First-principles data

formula; space group; case; method; surface formation energy [J m⁻²]
SnInPt2Ba(010) surface; P21/m, no. 11; SnInPt2Ba-terminated, with SnInPt2Ba beneath; DFT-r2SCAN; 0.80